{"compound": "Mn3Co3SO5", "space_group": "P31m", "method": "r2SCAN", "remark": "not the ground state", "total magnetic moment per atom [μB per atom]": 1.6}
{"compound": "Mo6InSe8 Chevrel phase", "system": "sulfur atom occupying a selenium lattice site (3-fold site), 1 in 16", "method": "WC", "remark": "doubtful: it includes the strain energy of another functional's geometry", "energy of substitution [eV]": -0.7}